| Formula | Symmetry | System | Theory | Remark | Result |
|---|---|---|---|---|---|
| the gas-phase dissociation W(vinyl)F5⁻ → W(vinyl)F4⁻ (rearranged) + F | - | - | ωB97M-V//ωB97X-D3(BJ) | not checked against measurements; a ground state's spin is unsure | dissociation energy at 0 K 5.00 eV |
| tetragonal Pd2Si2Y | No. 139 | - | GGA-PBEsol | not checked against measurements | electron-phonon coupling constant λ 0.386; transport electron-phonon coupling constant λ_tr (along a) 0.440; transport electron-phonon coupling constant λ_tr (along c) 0.380; logarithmic average phonon energy ω_log 16.3 meV |
| the aqueous equilibrium [HfCl(OH)(H2O)6]²⁺ + Cl⁻ + H⁺ ⇌ [HfCl2(H2O)5]²⁺ + 2 H2O | - | - | r2SCAN-D4/SMD//B3LYP-D4 with no outer waters and a literature proton hydration energy | not checked against measurements, and ωB97M-V/SMD's mean absolute error on binding constants is 8.1 log units | log10 of the equilibrium constant at 25 °C 1.7 |
| ZrO2 with the monoclinic P21/c structure and dual cation substitution by In (12.5%) and Nb (12.5%) | - | zero stress, one Zr24In4Nb4O64 special quasirandom structure (SQS) | HSE06 on r2SCAN+rVV10 geometries | not checked against measurements | highest filled level relative to the polar Pca21 phase's (aligned at the anions) -0.01 eV; lowest empty level relative to the polar Pca21 phase's (aligned at the anions) -0.22 eV |
| TiN(111) bearing a full monolayer of O on the next N sites, one third of them capped with H, vs. amorphous SiO2 at 4.1 OH/nm² | - | initial uptake of MoOCl4 with no inhibitor, under 10 Pa of precursor | transition-state theory on rev-vdW-DF2//r2SCAN+rVV10 (no better than guessing on published processes) | this method missed its lab check on sticking probabilities; first steps on ideal surfaces, not a film's selectivity; one patch of a glass that a learned potential made; the slab has a lower form; this approach missed its lab check on selectivity | log10 of the uptake rate on oxidised TiN over that on SiO2 (250 °C) 2.3; log10 of the uptake rate on oxidised TiN over that on SiO2 (400 °C) 2.9; log10 of the uptake rate on oxidised TiN over that on SiO2 (550 °C) 3.2 |
| gas-phase oxidative addition Pt(CH3)2(cod) + H2O → PtH(CH3)2(cod)(OH) | - | cod: 1,5-cyclooctadiene | PW6B95-D3(BJ)//ωB97X-D3(BJ) | the same calculation in ωB97M-V missed its lab check on activation energies | activation enthalpy at 298 K (from separated reactants, singlet path) 190.3 kJ/mol |
| V3GeN | Cmcm | r2SCAN structure, axes a < c < b | GGA-PBEsol | a lower, magnetic state may exist | ballistic conductance per area (across the (001) plane) 0.655 ×10¹⁵ S/m²; ballistic conductance per area (across the (100) plane) 0.623 ×10¹⁵ S/m²; ballistic conductance per area (across the (010) plane) 0.534 ×10¹⁵ S/m²; ballistic conductance per area (across the (110) plane) 0.622 ×10¹⁵ S/m²; ballistic conductance per area (across the (101) plane) 0.665 ×10¹⁵ S/m²; ballistic conductance per area (across the (011) plane) 0.667 ×10¹⁵ S/m² |
| Ti_Hf near the a-HfO2/a-SiO2 interface | - | z = 0.4 Å into a-HfO2 (z = 0 at interface 2), bonding neighbors: 7 O | r2SCAN meta-GGA | one site in one model; not converged with the cell's size; the same calculation in HSE06 missed its lab check | transition level above valence band of amorphous HfO2 (0/-1) 2.70 eV |
| InGaZnO4 quenched into the amorphous state at 270 K ps⁻¹ | - | O atom (bonded to 2 Ga and 1 Zn; to 1 In, 2 Ga and 1 Zn without the defect; 2.97 Å from the defect) at interstitial H (charge +1; as a hydroxyl; nearest metals Zn at 2.3 Å, In at 2.6 Å, Ga at 2.6 Å, Zn at 2.7 Å and In at 3.0 Å) | r2SCAN meta-GGA | such values missed their lab check; a learned potential made the glass | quadrupole coupling C_Q of ¹⁷O 3.60 MHz; field-gradient asymmetry η 0.28 |
| cubic Cu | No. 225 | pair of substitutional Mg and S atoms on the Cu sublattice, supercell of 108 sites, pair distance 3.48 Å, ideal sites 3.57 Å apart, 4 shared host neighbours | RPBE on rescaled r2SCAN geometries | the same calculation in r2SCAN missed its lab check on indium's pairs in Cu and Ag | binding energy (positive if they attract) -0.008 eV |
| N on O's site with added H near the interface of amorphous Al2O3 on bixbyite In2O3(001) | - | 0.1 Å into the bixbyite In2O3 from interface 1 | HSE06 hybrid DFT | one site in one model; the passivant doesn't stay bonded at the defect; this method missed its lab check | isotropic N-14 hyperfine coupling of the atom with the most spin (charge state +1) 31.1 MHz |
| orthorhombic GeSe | - | Zr replacing Ge | HSE06 hybrid DFT | a further charge may be stable | highest stable charge 2 e; lowest stable charge 0.00 e |